## Yb2Tl (Pnma)
a learned potential, Reuss's bound at 300 K, on a structure that the potential relaxed and DFT didn't results
MLIP-predicted bulk modulus (Reuss average) at room temperature: 23.3 GPa